First-principles data

Q: What does rev-vdW-DF2//r²SCAN+rVV10 give for the reaction [C6H5N]H* + NiCp2 → [C6H5N]Ni(C5H5)* + CpH (NiCp2 = bis(cyclopentadienyl)nickel) at a full inhibitor layer of aniline (bound by aniline → C6H6N* + ½ H2; 4.5 per nm²), less one molecule per cell, on bare TiN(100) (1.78 nm² cell) (remark: not checked against measurements; a spectator ligand has slipped on or left its metal)?
A: The ΔE‡ relative to the separated reactants is 2.43 eV, the barrier height measured from the adsorbed state is 3.04 eV and the E(adsorbed products) − E(separated reactants) is 1.94 eV.

Task: estimate the transition-state theory on optB88-vdW//r²SCAN+rVV10 result for the reaction Hf(NMe2)4 → C8H23HfN4* + H* (by C-H scission; Hf(NMe2)4 = tetrakis(dimethylamido)hafnium) at a full inhibitor layer of CF3C2H4SH (bound by CF3C2H4SH → C3H4SF3* + ½ H2; 6.1 per nm²), less one molecule per cell, on W(110) (clean surface) (1.48 nm² cell, gas at 10 Pa) (remark: not checked against measurements; the reference layer relaxed to a lower form; with estimated vibrations).
Answer: Ea(from adsorbed state, 250 °C) in the Arrhenius rate law 2.31 eV, log10 of the rate constant from the adsorbed state in s⁻¹ at 250 °C -13.7, common logarithm of the rate coefficient for the reverse process (per second) at 250 °C -3.3 and log10 γ (γ = reaction probability per collision) at 250 °C -25.9

Q: What does transition-state theory on r²SCAN+rVV10 give for the reaction O-H* + Hf(NMe2)4 → O-Hf(NMe2)3* + HNMe2 (Hf(NMe2)4 = tetrakis(dimethylamido)hafnium) at a full inhibitor layer of 1-octanethiol (bound by OctSH + OH* → C8H17S* + H2O; 4.2 per nm²), less one molecule per cell, on amorphous HfO2 with 6.7 OH per nm² (1.19 nm² cell, gas at 10 Pa) (remark: not checked against measurements; an unconfirmed saddle; one patch of a glass that a learned potential made; with estimated vibrations)?
A: The log10(A / s⁻¹) for the reaction from the adsorbed state at 250 °C is 9.9 and the log10 of the rate constant from the adsorbed state in s⁻¹ at 250 °C is -6.7.

Task: estimate the transition-state theory on rev-vdW-DF2//r²SCAN+rVV10 result for the reaction RuO4 → RuO3* + O* at a full inhibitor layer of 1-octanethiol (bound by OctSH → C8H17S* + ½ H2; 5.7 per nm²) on bare Ru(0001) (1.57 nm² cell, gas at 10 Pa) (remark: not checked against measurements; from a constrained structure, not a true saddle; other bonds change too; the adsorbed precursor is ionized, so this holds only at about one per cell; the inhibitors move aside, over an unknown barrier; the rate leaves out the wait in a deeper state, so may be far too fast; the top may be a constrained point on the way into the layer; with estimated vibrations).
Answer: log10(r_net / s⁻¹) per site at 150 °C, competing reactions neglected -4.9, log10(r_net / s⁻¹) per site at 250 °C, competing reactions neglected -3.8 and log10(r_net / s⁻¹) per site at 350 °C, competing reactions neglected -3.1

Q: What does rev-vdW-DF2//r²SCAN+rVV10 give for bis(cyclopentadienyl)dihydridomolybdenum adsorbed on a full inhibitor layer of acetic acid (bound by AcOH + OH* → C2H3O2* + H2O; 3.4 per nm²) on non-crystalline SiO2 with 4.1 surface OH groups per square nanometer (1.45 nm² cell) (remark: not checked against measurements; one patch of a glass that a learned potential made; the slab has a lower form)?
A: The energy change on adsorption of the intact molecule (negative if bound) is -0.67 eV.

Q: What does transition-state theory on r²SCAN+rVV10 give for RuO4 adsorbed on a full inhibitor layer of isopropanol (bound by iPrOH → C3H7O* + ½ H2; 3.4 per nm²), less one molecule per cell, on bare Cu(111) (1.48 nm² cell) (remark: not checked against measurements; the inhibitors move aside, over an unknown barrier; with estimated vibrations)?
A: The Arrhenius Ea for molecular desorption at 250 °C is 3.73 eV, the log10 of the pre-exponential factor for molecular desorption in s⁻¹ at 250 °C is 17.0, the log10 of the rate coefficient for molecular desorption in s⁻¹ at 150 °C is -27.5, the log10 of the rate coefficient for molecular desorption in s⁻¹ at 250 °C is -19.0 and the log10 of the rate coefficient for molecular desorption in s⁻¹ at 350 °C is -13.2.